First-principles data

When the reaction OH(surface) + HF(g) → F(surface) + H2O(g) on partially F-exchanged GaN(10-10) (2.0 OH per nm² replaced by F), originally with one OH on each top Ga and one H on each top N (lateral cell area of 0.99 nm²) is calculated with HSE06//r2SCAN+rVV10 (remark: not checked against measurements), the avg. reaction energy, zero to current coverage is -0.29 eV and the average reaction energy from 1.0 per nm² to this coverage is -0.29 eV.
We ran r2SCAN+rVV10 on antipolar orthorhombic (Pbca) HfO2 with Ca on 3.12% of the cation sites and Ta on 6.25% of the cation sites (stress-free, one quasi-random Hf29Ta2CaO64 cell) and found that its effective coordination number around Ta is 6.7, its average bond length l_av of Ta is 2.049 Å, its effective coordination number around Hf is 6.8, its average bond length l_av of Hf is 2.133 Å, its effective coordination number around Ca is 6.8 and its average bond length l_av of Ca is 2.294 Å.
When gaseous Ti(tBu)(OMe)3 (name: (tert-butyl)trimethoxotitanium) is calculated with binary-encounter-Bethe (BEB) theory on G0W0 levels//ωB97X-D3(BJ) (remark: not checked against measurements), the total electron-impact ionization cross section Q_ion(10 eV) is 0.309 Å², the total electron-impact ionization cross section Q_ion(12 eV) is 1.37 Å², the total electron-impact ionization cross section Q_ion(15 eV) is 4.23 Å², the total electron-impact ionization cross section Q_ion(20 eV) is 11.1 Å², the total electron-impact ionization cross section Q_ion(30 eV) is 20.9 Å² and the total electron-impact ionization cross section Q_ion(50 eV) is 29.1 Å².
We ran r2SCAN+rVV10//rev-vdW-DF2 on CH3O on (CH3)3CN-precovered Mo(110) (2.9 (CH3)3CN/nm²) (simulation cell of 1.75 nm² in the surface plane) (remark: the same calculation in rev-vdW-DF2 missed its lab check on clean surfaces; the clean surface's cell may differ in width) and found that its adsorption energy relative to that on the clean surface (positive = destabilized) is 0.30 eV.
When Nb on Hf's site next to interstitial H in monoclinic HfO2 (P21/c) (charge 0) is calculated with r2SCAN (remark: such values missed their lab check), the initial-state O 1s core-level shift (CLS, binding-energy scale) from the perfect lattice for one atom in the shell 1.9 Å from the defect center, ranked 3rd of the shell's 3 site classes by decreasing value is 0.08 eV, the initial-state O 1s core-level binding energy shift relative to the pristine crystal for an atom 1.9 Å from the defect center (2nd highest value among 3 inequivalent site types at that distance) is 0.24 eV, the initial-state O 1s core-level binding-energy shift relative to the perfect crystal (single atom 1.9 Å from the defect center, highest value among 3 inequivalent sites at that distance) is 0.51 eV, the O 1s E_B(defective) − E_B(pristine) in the initial-state picture for an atom 2.1 Å from the defect centre is 0.07 eV, the O 1s E_B(defective) − E_B(pristine) in the initial-state picture for an atom 2.8 Å from the defect centre is 0.10 eV and the initial-state E_B(defective) − E_B(pristine) for O 1s, averaged over 2 atoms 2.9 Å from the defect center is -0.01 eV.
We ran LDA on PBEsol geometries on randomly placed interstitial N atoms in cobalt monosilicide (CoSi) (P2_13) (3.1 defects per 100 lattice sites, initialized ferromagnetically) and found that its mean absolute value of the on-site magnetic moments m_i is 0.00 μB and its maximum magnitude of the on-site magnetic moment is 0.00 μB.
We ran rev-vdW-DF2 on the reaction Rh(EtCp)(cod)* → Rh(cyclo[CH2CH2CHCHCH2CHCHCH])(EtCp)* + H* on Rh(111) precovered with 1.3 (EtCp) per nm² (1.57 nm² cell, cod: 1,5-cyclooctadiene) and found that its length of the breaking C-H bond in the transition state is 1.55 Å, its ν_imag of the transition state (magnitude, slab frozen) is 875 1/cm, its q_Bader(ads) at the TS is 0.02 e and its ZPE difference between transition state and initial state is -0.13 eV.
We ran r2SCAN on the Ti-H pair (Ti on Ru's site and interstitial H) in elemental ruthenium (Ru) (P6_3/mmc) (cell with 96 lattice sites, defect–defect distance 3.29 Å, 3 bridging host atoms, H 6-fold coordinated to Ru) and found that its minimum H-Ru distance is 1.92 Å.
We ran harmonic transition-state theory on r2SCAN+rVV10//rev-vdW-DF2 on the reaction Al(CH3)2* + Ti(CH3)Cl3* → Al(CH3)2Cl* + Ti(CH3)Cl2* on Al-terminated Al3Ti(110) (remark: the same calculation in rev-vdW-DF2 missed its lab check on barriers; further bonds break past the saddle) and found that its log10 k_fwd (s⁻¹ per site, unit coverages) at 200 °C is 8.5, its log10 k_fwd (s⁻¹ per site, unit coverages) at 300 °C is 9.2 and its log10 k_fwd (s⁻¹ per site, unit coverages) at 400 °C is 9.6.
When the Be–vacancy pair (Be_C–V_C) in diamond (carbon) (charge +1, spin 1/2, about Cs symmetry, nucleus: C with 4 C at 1.54 to 1.57 Å, 2.44 Å from the atom with the most spin) is calculated with r2SCAN on HSE06 geometries (remark: may not be the lowest state of this charge; in a test radical the isotropic part was over 25% off the all-electron value), the isotropic HFCC for ¹³C is 14.0 MHz and the anisotropic ¹³C HFC A_aniso (A∥ = A_iso + 2A_aniso) is 2.64 MHz.
We ran RPBE on pentatungsten trisilicide (W5Si3) (I4/mcm) (structure type W5Si3, tensile axis ∥ [100], other σ_ij = 0) (remark: the same calculation in r2SCAN missed its lab check) and found that its theoretical tensile strength, taken at the first true-stress peak is 22.0 GPa.
We ran ωB97M-V//ωB97X-D3(BJ) on the vapor-phase protolysis SnCl2 + (CH3)3CNH2 -> Sn((CH3)3CNH)Cl + HCl and found that its heat of reaction ΔH at 298 K is 72.8 kJ/mol, its free enthalpy of reaction Δ_rG at 100 °C and 1 bar is 84.6 kJ/mol, its free enthalpy of reaction Δ_rG at 200 °C and 1 bar is 88.4 kJ/mol, its free enthalpy of reaction Δ_rG at 300 °C and 1 bar is 92.2 kJ/mol and its free enthalpy of reaction Δ_rG at 400 °C and 1 bar is 95.9 kJ/mol.
We ran PBEsol on perovskite-phase SrHfO3 with Cd occupying 1 of the Sr sites in 8 formula units (relaxed to zero stress, P-4m2 symmetry, referred to the pseudocubic cell with a ≤ b ≤ c) (remark: not checked against measurements) and found that its unit cell parameter a is 4.051 Å, its lattice parameter b is 4.051 Å, its c is 4.074 Å, its volume per formula unit is 66.86 Å3 and its mean metal–anion–metal bridging angle between octahedra is 155.3 deg.
When a Ga atom (bonded to 4 O at 1.84 to 1.91 Å) in amorphous ternary oxide containing indium and gallium in a mole ratio of 1 to 2 (defect-free, melt-quenched sample 4) is calculated with LAK on r2SCAN geometries (remark: such values missed their lab check; a learned potential made the glass), the ⁷¹Ga quadrupolar coupling constant C_Q is 19.1 MHz.
We ran r2SCAN ΔSCF on r2SCAN+rVV10 geometries on a surface O atom (bonded to H and 2 Al, and to Ga of the adsorbate; donating 2 H bonds to O; level with the adsorbate-free surface's top heavy atom; one of 3 alike) beside the adsorbed product of the step O-H* + Ga2Cl6 → O-Ga2Cl5* + HCl on hydroxylated α-Al2O3(0001), with 15.3 bridging OH per nm² (coverage 0.73 per nm²) (remark: its lab check passed, but had no case like this; the product may have lower forms) and found that its O 1s binding energy (referenced to the vacuum level of the adsorbate-free surface, calibrated to one measured line) is 536.21 eV, its ΔE_B(O 1s) relative to the substrate line is 1.97 eV, its initial-state contribution to the O 1s core-level shift relative to the substrate peak is 1.59 eV and its O 1s final-state shift vs. the substrate line is 0.38 eV.
We ran r2SCAN on HSE06 geometries on an Al–F defect pair (Al_Si–F_O) in hafnium(IV) silicate (HfSiO4) (I4_1/amd) (charge +1, spin 1/2, about C1 symmetry, nucleus: O with 1 Si at 1.63 Å and 2 Hf at 2.11 to 2.31 Å, 2.76 Å from the atom with the most spin) (remark: in a test radical the isotropic part was over 25% off the all-electron value) and found that its ¹⁷O hyperfine coupling (A_xx + A_yy + A_zz)/3 is -6.01 MHz and its uniaxial hyperfine constant b of the oxygen-17 nucleus (A∥ = a + 2b) is -7.79 MHz.
We ran optB86b-vdW on r2SCAN geometries on In diffusing by the vacancy mechanism in titanium(III) nitride (TiN) (Fm-3m) (replacing nitrogen, with a nitrogen-site vacancy as its partner) (remark: not checked against measurements; an upper bound; activation energies built on it missed their lab check) and found that its migration energy for three-dimensional diffusion is 3.20 eV and its peak energy of the highest impurity–vacancy exchange step, measured from the most strongly bound impurity–vacancy pair is 1.57 eV.
We ran r2SCAN with semicore states on a Ga atom (bonded to 4 O at 1.78 to 1.87 Å) in a-InGaZnO (In:Ga:Zn = 2:3:1) (defect-free, melt-quenched sample 4) (remark: such values missed their lab check; a learned potential made the glass) and found that its ⁷¹Ga quadrupolar coupling constant C_Q is -16.7 MHz.
When a Be–Mg defect pair (Be_Al–Mg_Al) in wurtzite aluminium nitride (charge -1, spin 1/2, about Cs symmetry, nucleus: N with 1 Be at 1.85 Å and 3 Al at 1.87 to 1.88 Å, 2.77 Å from the atom with the most spin) is calculated with HSE06, the nitrogen-14 hyperfine interaction tensor eigenvalue closest to zero is 6.53 MHz, the principal component of A(¹⁴N) with the second-largest magnitude is 6.61 MHz, the ¹⁴N HFC tensor principal value of greatest magnitude is 26.2 MHz and the core contribution to A_iso(¹⁴N) is -6.33 MHz.
We ran RPBE on rescaled r2SCAN geometries on a free-standing 1.48 nm thick (11-20) film of Pd2Al3 (P-3m1) (7-monolayer film, J ∥ [0001], 300 K) (remark: not checked against measurements) and found that its ballistic Landauer conductance per unit width at μ − E_F = -0.2 eV is 10.2 G₀/nm, its ballistic Landauer conductance per unit width at μ − E_F = -0.1 eV is 10.4 G₀/nm, its ballistic Landauer conductance per unit width at μ − E_F = +0.1 eV is 10.1 G₀/nm and its ballistic Landauer conductance per unit width at μ − E_F = +0.2 eV is 9.60 G₀/nm.
We ran ωB97M-V/SMD//B3LYP-D4 with no outer waters on the aqueous conversion of [Ta(C2O4)3(H2O)2]⁻ (dodecahedral, singlet, ligand bound by 6 carboxyl O) to [Ta(C2HO4)(C2O4)2(OH)]⁻ (pentagonal bipyramidal, singlet, ligand bound by 6 carboxyl O, protonated at carboxyl O) (balanced by liquid water; ligand, in any protonation state: oxalate) (remark: not checked against measurements) and found that its ΔG⦵ at 25 °C is -8.5 kJ/mol.
We ran rev-vdW-DF2 on Ir(EtCp)(chd) adsorbed on Ir(111) precovered with 5.6 NH per nm² (1.61 nm² cell, chd: 1,3-cyclohexadiene) (remark: this method missed its lab check on clean surfaces; the layer rearranges into a lower form than its reference; the search may have missed a lower arrangement of the layer; it binds differently on the clean surface) and found that its adsorption energy relative to that on the clean surface (positive = destabilized) is 0.50 eV.
We ran PBE0-D3(BJ) on r2SCAN+rVV10 geometries on the reaction Al-O + NH3 → Al-NH2 + H-O of one molecule with one Al-O bond in Al2SiO5 with an amorphous structure (at the bond with the lowest TS energy found) (remark: barely checked against measurements; a learned potential made the glass; probably about 0.2 eV too low, to judge by coupled cluster on molecules; the search is unsure in glasses with a metal; the attacked bond doesn't fully break; includes the molecule's move from another atom, where it may react more easily) and found that its E_a (from the molecule's lowest state next to the bond) is 1.36 eV.
We ran r2SCAN on a Si–vacancy defect pair (Si_In–V_P) in zinc-blende indium monophosphide (F-43m) (charge +1, Cs symmetry, local vibrational mode: the 4th highest of 5, in a phonon gap) and found that its mode kinetic energy fraction on the defect Si is 0.23, its fraction of the mode's kinetic energy on a P atom 2.29 Å from the defect's Si atom (largest fraction among 3 such atoms) is 0.21, its mode kinetic energy fraction on the top contributor of 3 nearby In atoms is 0.07, its kinetic energy fraction of the mode localized on the 2nd largest contributor of the 3 P neighbors at 2.29 Å from the defect Si is 0.06, its normalized kinetic energy distribution (KED) weight of the In atom contributing 2nd most to the mode out of 3 nearby is 0.06 and its fraction of the mode's kinetic energy on a P atom 2.29 Å from the defect's Si atom (3rd largest fraction among 3 such atoms) is 0.06.